Li3Ni2 [I4_1/amd, no. 141] by DFT (r2SCAN) → crystal density 3.34 g/cc, cohesive energy of the solid 2.48 eV/atom, density of states at the Fermi level 0.475 per eV per atom